Within r2SCAN meta-GGA, Cr2Pt6B [Fm-3m] is found to have an interband ε2 (0.5 eV) of 72, an interband ε2 (0.75 eV) of 45, an interband ε2 (1 eV) of 30, an interband ε2 (1.25 eV) of 25, an interband ε2 (1.5 eV) of 30 and an interband ε2 (2 eV) of 31. europium palladium sulfide (EuPd₃S₄) [Pm-3n] was studied in r2SCAN meta-GGA, where its interband ε2 (0.5 eV) equals 7.7, its interband ε2 (0.75 eV) equals 6.3, its interband ε2 (1 eV) equals 7.0, its interband ε2 (1.25 eV) equals 12, its interband ε2 (1.5 eV) equals 9.4 and its interband ε2 (2 eV) equals 15.